Calculated properties

A Cl atom (bonded to Ta; Cl-Ta 2.26 Å) of intact adsorbed TaCl5 on amorphous SiO2 with a surface OH density of 4.1 nm⁻² (coverage 0.69 × 10¹⁴ cm⁻²) was studied in PBEsol ΔSCF on r²SCAN+rVV10 geometries (remark: not checked against measurements; one small patch, and a learned potential made the glass; the surface is metastable, as it has a lower form), where its core-level Cl 2p3/2 binding-energy shift (relative to Cl bonded to Ta in gaseous TaCl5, a mean over 5 such atoms) equals -0.96 eV.

Within PBEsol ΔSCF on r²SCAN+rVV10 geometries, a Cl atom (in Cl2Ti; bonded to Ti; one of 2 alike) of the adsorbed product of the step TiCl3* → TiCl2* + Cl* (earlier: TiCl4 dissociates at its bond to Cl) on bare Pt(111) (coverage 0.94 per nm²) (remark: not checked against measurements; the program warned about the relaxation's electronic state; the product may have lower forms) is found to have a core-level Cl 2p3/2 binding-energy shift (relative to Cl bonded to Ti in gaseous TiCl4, after adding the adsorbate-free surface's work function) of -2.24 eV.

A Cl atom (bonded to Nb, and to Ru of the surface; one of 2 alike) of intact adsorbed NbCl5 on Ru(0001) surface with a 1/4 ML p(2×2) oxygen adlayer in hcp hollow sites (coverage 0.99 × 10¹⁴ cm⁻²) was studied in r²SCAN ΔSCF on r²SCAN+rVV10 geometries (remark: not checked against measurements), where its core-level Cl 2p3/2 binding-energy shift (relative to Cl bonded to Nb in gaseous NbCl5, a mean over 5 such atoms, after adding the adsorbate-free surface's work function) equals -2.09 eV, its initial-state part of the Cl 2p3/2 shift (relative to Cl bonded to Nb in gaseous NbCl5, a mean over 5 such atoms, after adding the adsorbate-free surface's work function) equals 0.18 eV and its final-state (screening) part of the Cl 2p3/2 shift (relative to Cl bonded to Nb in gaseous NbCl5, a mean over 5 such atoms, after adding the adsorbate-free surface's work function) equals -2.27 eV.

Within PBEsol ΔSCF on r²SCAN+rVV10 geometries, a Cl atom (bonded to Al; accepting an H bond from N) of intact adsorbed AlMe2Cl on (0001) surface of β-Si3N4 with 6.0 F/nm² and 6.0 NH/nm² (coverage 0.67 × 10¹⁴ cm⁻²) (remark: not checked against measurements) is found to have a core-level Cl 2p3/2 binding-energy shift (relative to Cl bonded to Al in gaseous AlMe2Cl) of -1.32 eV.

A Cl atom (bonded to 3 Mo of the surface) of reacted WCl5 (split into Cl4W (on Mo and O) and Cl (on Mo)) on (110) surface of molybdenum with a 2×1 superstructure of oxygen in threefold hollows at half-monolayer coverage (coverage 0.89 × 10¹⁴ cm⁻²) was studied in RPBE ΔSCF on r²SCAN+rVV10 geometries (remark: not checked against measurements; other products may be lower), where its core-level Cl 2p3/2 binding-energy shift (relative to Cl bonded to H in gaseous HCl, after adding the adsorbate-free surface's work function) equals -3.55 eV.

A Cl atom (bonded to Ta; Cl-Ta 2.35 Å) of intact adsorbed TaCl5 on clean (010) face of orthorhombic NiSi (Pnma, shortest axis b) (coverage 0.89 × 10¹⁴ cm⁻²) was studied in RPBE ΔSCF on r²SCAN+rVV10 geometries (remark: not checked against measurements; the thin slab distorts; the surface is metastable, as it has a lower form; at best metastable, as a reacted form is lower; a charge-transfer final state, so the main line may lie higher), where its core-level Cl 2p3/2 binding-energy shift (relative to Cl bonded to Ta in gaseous TaCl5, a mean over 5 such atoms, after adding the adsorbate-free surface's work function) equals -3.17 eV.

Within PBEsol ΔSCF on r²SCAN+rVV10 geometries, a Cl atom (in Cl4Ta; bonded to Ta, and to Cu of the surface; one of 3 alike) of the adsorbed product of the step TaCl5 → TaCl4* + Cl* on clean Cu(111) (coverage 1.14 × 10¹⁴ cm⁻²) (remark: not checked against measurements; the product may have lower forms) is found to have a core-level Cl 2p3/2 binding-energy shift (relative to Cl bonded to Ta in gaseous TaCl5, a mean over 5 such atoms, after adding the adsorbate-free surface's work function) of -2.35 eV.

A Cl atom (bonded to S; one of 2 alike) of gaseous sulfuryl chloride (SO2Cl2) (single molecule in vacuum) was studied in CCSD(T) with a fixed core hole on r²SCAN+rVV10 geometries, where its core-level Cl 2p3/2 binding-energy shift (relative to Cl bonded to H in gaseous HCl) equals 0.04 eV.

Within PBEsol ΔSCF on r²SCAN+rVV10 geometries, a Cl atom (in ClMoO2; bonded to Mo) of the adsorbed product of the step MoO2Cl2 → MoO2Cl* + Cl* on clean Ag(111) (coverage 0.87 × 10¹⁴ cm⁻²) (remark: not checked against measurements; the product may have lower forms) is found to have a core-level Cl 2p3/2 binding-energy shift (relative to Cl bonded to Mo in gaseous MoO2Cl2, after adding the adsorbate-free surface's work function) of -3.40 eV.

Within PBEsol ΔSCF on r²SCAN+rVV10 geometries, a Cl atom (bonded to Ti, and to Hf of the surface; one of 2 alike) of intact adsorbed TiCl4 on surface-fluorinated monoclinic HfO2(001) bearing 7.6 bridging fluorine atoms per square nanometer (coverage 0.95 × 10¹⁴ cm⁻²) (remark: not checked against measurements; one of several forms of this termination; the surface is metastable, as it has a lower form) is found to have a core-level Cl 2p3/2 binding-energy shift (relative to Cl bonded to Ti in gaseous TiCl4) of -1.46 eV.

A Cl atom (bonded to Si, and to Rh of the surface; one of 2 alike) of intact adsorbed SiMeCl3 on clean Rh(111) (coverage 1.01 × 10¹⁴ cm⁻²) was studied in PBEsol ΔSCF on r²SCAN+rVV10 geometries (remark: not checked against measurements; at best metastable, as a reacted form is lower), where its core-level Cl 2p3/2 binding-energy shift (relative to Cl bonded to Si in gaseous SiMeCl3, after adding the adsorbate-free surface's work function) equals -0.93 eV.

A Cl atom (bonded to Si of the surface) of reacted ClF3 (split into Cl (on Si) and 3 × F (on Si)) on Si(110), with one H on each top Si atom (coverage 0.80 per nm²) was studied in HSE06 ΔSCF on r²SCAN+rVV10 geometries (remark: not checked against measurements; other products may be lower), where its core-level Cl 2p3/2 binding-energy shift (relative to Cl bonded to 3 F in gaseous ClF3) equals -9.45 eV.

A Cl atom (bonded to Hf, and to Ti of the surface; one of 3 alike) of intact adsorbed HfCl4 on (001)-oriented anatase TiO2 after surface hydroxylation (4.7 × 10¹⁴ terminal OH groups/cm²) (coverage 0.78 × 10¹⁴ cm⁻²) was studied in r²SCAN ΔSCF on r²SCAN+rVV10 geometries (remark: not checked against measurements; the real surface's full reconstruction is left out), where its core-level Cl 2p3/2 binding-energy shift (relative to Cl bonded to Hf in gaseous HfCl4) equals -1.87 eV, its initial-state part of the Cl 2p3/2 shift (relative to Cl bonded to Hf in gaseous HfCl4) equals -0.42 eV and its final-state (screening) part of the Cl 2p3/2 shift (relative to Cl bonded to Hf in gaseous HfCl4) equals -1.45 eV.

A Cl atom (in ClMo; bonded to Mo, and to 3 Ta of the surface) of reacted MoO2Cl2 (split into ClMo (on Ta), 2 × O (on Ta) and Cl (on Ta)) on bare θ-TaN(0001), ending in Ta (coverage 1.12 × 10¹⁴ cm⁻²) was studied in r²SCAN ΔSCF on r²SCAN+rVV10 geometries (remark: not checked against measurements; the surface is metastable, as it has a lower form; other products may be lower), where its core-level Cl 2p3/2 binding-energy shift (relative to Cl bonded to Mo in gaseous MoO2Cl2, after adding the adsorbate-free surface's work function) equals -0.83 eV, its initial-state part of the Cl 2p3/2 shift (relative to Cl bonded to Mo in gaseous MoO2Cl2, after adding the adsorbate-free surface's work function) equals 1.90 eV and its final-state (screening) part of the Cl 2p3/2 shift (relative to Cl bonded to Mo in gaseous MoO2Cl2, after adding the adsorbate-free surface's work function) equals -2.73 eV.

Within r²SCAN ΔSCF on r²SCAN+rVV10 geometries, a Cl atom (bonded to Al) of intact adsorbed AlCl3 on AlN(10-10) with one NH2 on each surface Al atom and one H on each surface N atom (coverage 1.08 × 10¹⁴ cm⁻²) (remark: not checked against measurements) is found to have a core-level Cl 2p3/2 binding-energy shift (relative to Cl bonded to Al in gaseous AlCl3) of -4.24 eV, an initial-state part of the Cl 2p3/2 shift (relative to Cl bonded to Al in gaseous AlCl3) of -3.15 eV and a final-state (screening) part of the Cl 2p3/2 shift (relative to Cl bonded to Al in gaseous AlCl3) of -1.09 eV.

A Cl atom (bonded to B; one of 3 alike) of intact adsorbed BCl3 on amorphous Si2N2O with 1.7 NH2, 3.4 OH and 3.4 NH per nm² (coverage 0.85 per nm²) was studied in HSE06 ΔSCF on r²SCAN+rVV10 geometries (remark: not checked against measurements; one small patch, and a learned potential made the glass; the surface is metastable, as it has a lower form; a bond of the surface opens), where its core-level Cl 2p3/2 binding-energy shift (relative to Cl bonded to B in gaseous BCl3) equals -3.59 eV.

A Cl atom (bonded to Hf, and to Al of the surface; one of 3 alike) of intact adsorbed HfCl4 on bare α-Al2O3(1-102) (coverage 0.82 per nm²) was studied in HSE06 ΔSCF on r²SCAN+rVV10 geometries (remark: not checked against measurements), where its core-level Cl 2p3/2 binding-energy shift (relative to Cl bonded to Hf in gaseous HfCl4) equals -1.80 eV.

A Cl atom (bonded to W; Cl-W 2.30 Å) of intact adsorbed WOCl4 on (2×2) phase of fcc-site O on Ir(111) at 1/4 ML coverage (coverage 0.98 × 10¹⁴ cm⁻²) was studied in RPBE ΔSCF on r²SCAN+rVV10 geometries (remark: not checked against measurements; partly dissociated, with a bond stretched by over 18%; at best metastable, as a reacted form is lower; a bond of the surface opens), where its core-level Cl 2p3/2 binding-energy shift (relative to Cl bonded to W in gaseous WOCl4, after adding the adsorbate-free surface's work function) equals -2.68 eV.

A Cl atom (bonded to Cu of the surface) of reacted SiCl4 (split into Cl3Si (on Cu and O) and Cl (on Cu)) on clean Cu2O(111) (coverage 0.81 × 10¹⁴ cm⁻²) was studied in PBEsol ΔSCF on r²SCAN+rVV10 geometries (remark: not checked against measurements; another termination may be more stable; the surface is metastable, as it has a lower form; includes a rearrangement of the slab; other products may be lower), where its core-level Cl 2p3/2 binding-energy shift (relative to Cl bonded to Si in gaseous SiCl4) equals -3.52 eV.

A Cl atom (in Cl4Ta; bonded to Ta; one of 2 alike) of the adsorbed product of the step TaCl5 → TaCl4* + Cl* on bare Al(111) (coverage 0.91 per nm²) was studied in r²SCAN ΔSCF on r²SCAN+rVV10 geometries (remark: not checked against measurements; the product may have lower forms), where its core-level Cl 2p3/2 binding-energy shift (relative to Cl bonded to Ta in gaseous TaCl5, a mean over 5 such atoms, after adding the adsorbate-free surface's work function) equals -3.47 eV, its initial-state part of the Cl 2p3/2 shift (relative to Cl bonded to Ta in gaseous TaCl5, a mean over 5 such atoms, after adding the adsorbate-free surface's work function) equals -1.23 eV and its final-state (screening) part of the Cl 2p3/2 shift (relative to Cl bonded to Ta in gaseous TaCl5, a mean over 5 such atoms, after adding the adsorbate-free surface's work function) equals -2.24 eV.

A Cl atom (in Cl3Ti; bonded to Ti) of reacted TiCl4 (split into Cl3Ti (on Ge and Si) and Cl (on Si)) on bare Si0.5Ge0.5(100), with buckled dimers (p(2×2)) (coverage 0.82 per nm²) was studied in r²SCAN ΔSCF on r²SCAN+rVV10 geometries (remark: not checked against measurements; one random arrangement of the alloy; other products may be lower; less sure, as electrons probably drifted into a level that the hole pulls down), where its core-level Cl 2p3/2 binding-energy shift (relative to Cl bonded to Ti in gaseous TiCl4) equals -2.51 eV and its final-state (screening) part of the Cl 2p3/2 shift (relative to Cl bonded to Ti in gaseous TiCl4) equals -2.01 eV.

Within HSE06 ΔSCF on r²SCAN+rVV10 geometries, a Cl atom (in Cl4Ta; bonded to Ta; one of 2 alike) of reacted TaCl5 (split into Cl4Ta (on F, O and Zn) and Cl (on Zn)) on fluorinated wurtzite ZnO(10-10) with 11.9 F per nm² (coverage 0.75 × 10¹⁴ cm⁻²) (remark: not checked against measurements; the surface is metastable, as it has a lower form; other products may be lower) is found to have a core-level Cl 2p3/2 binding-energy shift (relative to Cl bonded to Ta in gaseous TaCl5, a mean over 5 such atoms) of -0.03 eV.

Within RPBE ΔSCF on r²SCAN+rVV10 geometries, a Cl atom (in Cl3Ti; bonded to Ti, and to W of the surface; one of 2 alike) of the adsorbed product of the step TiCl4 → TiCl3* + Cl* on clean W(110) (coverage 0.88 × 10¹⁴ cm⁻²) (remark: not checked against measurements; the product may have lower forms) is found to have a core-level Cl 2p3/2 binding-energy shift (relative to Cl bonded to Ti in gaseous TiCl4, after adding the adsorbate-free surface's work function) of -2.25 eV.

Within HSE06 ΔSCF on r²SCAN+rVV10 geometries, a Cl atom (in ClH2Si; bonded to Si, and to Zr of the surface) of the adsorbed product of the step O-H* + SiH2Cl2 → O-SiH2Cl* + HCl on hydroxylated m-ZrO2(-111) at a bridging OH coverage of 4.5 nm⁻² (coverage 0.75 × 10¹⁴ cm⁻²) (remark: not checked against measurements; the product may have lower forms) is found to have a core-level Cl 2p3/2 binding-energy shift (relative to Cl bonded to Si in gaseous SiH2Cl2) of -3.08 eV.